SrCa5Cd2O8 (101) surface (Cmmm)
functional: the study of adsorption in HSE06 (starting from r2SCAN's structures)
energy of hydrogen adsorption with the Heyd–Scuseria–Ernzerhof (HSE06) functional: 0.35 eV

AgHF2 (I4/mcm)
functional: r2SCAN
net magnetic moment μ: 0.00 μB/atom

Ta43Se7S10 (C2/m)
functional: r2SCAN+rVV10
mass density: 13.60 g/cm^3
formation energy ΔE_cp relative to the most competing phases: 38 meV/atom
cohesive energy of the solid: 7.33 eV atom⁻¹
DOS at the Fermi level: 0.49 per eV per atom

Y2Hf3N6 (C2/m)
functional: HSE06
computed band gap: 1.40 eV